First-principles data

Crystal  Symmetry  System  Functional  Density of states within about 0.4 eV of the Fermi level [states/eV per atom]
orthorhombic TaW$_{3}$Se$_{8}$  Imm2  neutral Ta-on-W antisite defect (site 2 of 2), 24 atoms per supercell  r²SCAN+SOC  0.292